Computed values

formula	space group	case	method	remark	result
W3HfS8	P-6m2	-	vdW-DF-cx	-	formation energy from the elements -1.11 eV/atom
matlockite-type SrFBr	-	-	HSE06	-	calculated direct gap Eg,dir 6.304 eV
YSc2AlN4	I4/mmm	-	PBEsol	-	G_Hill 140.6 GPa; Young's modulus (Voigt–Reuss–Hill average) 342.1 GPa; C11 355.0 GPa; C12 91.86 GPa; C13 123.9 GPa
Al3AsSb2	I-4m2	-	rSCAN	-	formation energy from the elements -0.36 eV/atom
HfZrTi2O8	P2	-	PBE	-	unit cell dimension a 5.518 Å; lattice parameter b 5.531 Å; lattice constant c 5.815 Å; D_calc 5.229 g/cm^3; mean nearest-neighbour (NN) spacing 1.965 Å; lattice angle β of the conventional cell 118.0 deg
TiMo2ReS8	Imm2	-	optB88-vdW	-	cell volume per atom 18.2 A^3/atom
Ba2H6CoO6	P2_1/c	+3.6% (010) biaxial strain	HSE06	-	highest spin magnetic moment among all atomic sites 2.608 μ_B
AgInBi	Imm2	+2% strain along [010], no Poisson relaxation	r2SCAN	doubtful	E_strained − E_unstrained 1.829 meV atom⁻¹